Calculated properties

r²SCAN+rVV10 gives a film of GeF2 (101) [P212121] on BaTiF6 (11-20) [R-3m] an interfacial work of separation of 0.272 J m-2, a closest atomic contact across the interface of 2.72 angstrom and an interface dipole of -0.299 eV.

r²SCAN+rVV10 gives Mo (110) on a C-terminated W2C (110) (ζ-Fe2N structure) substrate an interfacial work of separation of 4.48 J m-2, a work of adhesion (capped at twice the metal surface energy) of 4.48 J m-2, a contact angle of 70.8 ° and an interfacial distance of 1.60 angstrom.

r²SCAN+rVV10 predicts that a film of Rh (100) [Fm-3m] on SrTiN2 (001) [P4/nmm] (remark: this method failed a lab check: work of separation) has an interfacial work of separation of 1.89 J m-2.

r²SCAN+rVV10 gives a film of AlGaAs2 (100) [P-4m2] [zincblende (110)] on BaMoO4 (001) [I41/a], lattice match 2 an interfacial work of separation of 0.796 J m-2, a closest atomic contact across the interface of 1.86 angstrom and an interface dipole of 1.60 eV.

r²SCAN+rVV10 predicts that a film of ZrO2 (111) [Fm-3m] on NaYS2 (0001) [R-3m] has an interfacial work of separation of 0.299 J m-2, a closest atomic contact across the interface of 2.46 angstrom and an interface dipole of 0.356 eV.

r²SCAN+rVV10 predicts that a film of Ta3B2 (100) [P4/mbm] on Ti2AlN (0001) [P63/mmc], lattice match 2 has an interfacial work of separation of 4.92 J m-2, a closest atomic contact across the interface of 2.11 angstrom and a ΔΦ (Ta3B2 relative to Ti2AlN) of -0.298 eV.

r²SCAN+rVV10 gives a film of Ni (110) [Fm-3m] on NaO (10-10) [P-62m] (remark: this method failed a lab check: work of separation) an interfacial work of separation of 3.37 J m-2.

r²SCAN+rVV10 gives a film of V3B2 (201) [P4/mbm] on ZrSi2 (021) [Cmcm] an interfacial work of separation of 3.49 J m-2, a closest atomic contact across the interface of 2.06 angstrom and a ΔΦ (V3B2 relative to ZrSi2) of -0.277 eV.

r²SCAN+rVV10 gives Pm-3m BaZrO3(110) on Pa-3 MgTe2(110) an interfacial work of separation of 0.980 J m-2, a closest atomic contact across the interface of 1.90 angstrom and an interface dipole of -0.517 eV.

r²SCAN+rVV10 gives a film of GeSe (100) [Pnma] on BP (110) [F-43m] an interfacial work of separation of 1.10 J m-2, a closest atomic contact across the interface of 2.05 angstrom and an interface dipole of -1.23 eV.

r²SCAN+rVV10 predicts that a film of GeSe (100) [Pnma] on Cu2CdGeTe4 (110) [I-42m] has an interfacial work of separation of 0.383 J m-2, a closest atomic contact across the interface of 2.37 angstrom and an interface dipole of -0.436 eV.

r²SCAN+rVV10 predicts that Pnma Ca3SiO(100) on Fd-3m Si(110) has an interfacial work of separation of 1.91 J m-2, a closest atomic contact across the interface of 2.23 angstrom and an interface dipole of -2.77 eV.

r²SCAN+rVV10 gives Immm V3B4(110) on Fm-3m Cu(100), fit 4 an interfacial work of separation of 3.41 J m-2, a closest atomic contact across the interface of 2.02 angstrom and a ΔΦ (V3B4 relative to Cu) of 0.232 eV.

r²SCAN+rVV10 predicts that a film of Ge2ON2 (110) [Cmc21] on SiGe (110) [F-43m] has an interfacial work of separation of 1.94 J m-2, a closest atomic contact across the interface of 1.75 angstrom and an interface dipole of 0.140 eV.

r²SCAN+rVV10 predicts that a film of CdSe (10-10) [P63mc] on BaZrO3 (100) [Pm-3m] has an interfacial work of separation of 0.641 J m-2, a closest atomic contact across the interface of 2.20 angstrom and an interface dipole of 2.52 eV.

r²SCAN+rVV10 gives a film of TiN (100) [Fm-3m] on NiSi (111) [Pnma] an interfacial work of separation of 2.31 J m-2, a closest atomic contact across the interface of 1.93 angstrom and a ΔΦ (TiN relative to NiSi) of -1.71 eV.

r²SCAN+rVV10 predicts that a film of Ag3Sn (100) [Pmmn] on NdCd (110) [Pm-3m] has an interfacial work of separation of 1.99 J m-2, a closest atomic contact across the interface of 2.87 angstrom and a ΔΦ (Ag3Sn relative to NdCd) of 0.997 eV.

r²SCAN+rVV10 predicts that a film of Au (100) [Fm-3m] on AgSbF6 (100) [Ia-3], lattice match 3 (remark: this method failed a lab check: work of separation) has an interfacial work of separation of 0.946 J m-2.

r²SCAN+rVV10 gives a film of LiF (100) [Fm-3m] on BiInO3 (100) [Pna21] an interfacial work of separation of 0.480 J m-2, a closest atomic contact across the interface of 1.97 angstrom and an interface dipole of -0.168 eV.

r²SCAN+rVV10 gives a film of Ba2OTe (001) [P4/nmm] on Rb2SnCl6 (100) [Fm-3m] an interfacial work of separation of 0.216 J m-2, a closest atomic contact across the interface of 3.22 angstrom and an interface dipole of 0.153 eV.

r²SCAN+rVV10 gives a film of FeSi (110) [P213] on Bi2S3 (100) [Pnma] an interfacial work of separation of 1.52 J m-2, a closest atomic contact across the interface of 2.08 angstrom and an interface dipole of 0.534 eV.

r²SCAN+rVV10 predicts that P21/c BaO2H2(001) on P63mc PbI2(0001) [4H polytype], fit 2 has an interfacial work of separation of 0.202 J m-2, a closest atomic contact across the interface of 3.25 angstrom and an interface dipole of -0.220 eV.

r²SCAN+rVV10 gives a film of Sr2NBr (10-14) [R-3m] on BaSnO3 (110) [Pm-3m] an interfacial work of separation of 0.861 J m-2, a closest atomic contact across the interface of 2.39 angstrom and an interface dipole of -1.39 eV.

r²SCAN+rVV10 gives a film of Nb2Se3 (10-1) [P21/m] on Al (110) [Fm-3m] an interfacial work of separation of 0.852 J m-2, a closest atomic contact across the interface of 2.50 angstrom and a ΔΦ (Nb2Se3 relative to Al) of 0.622 eV.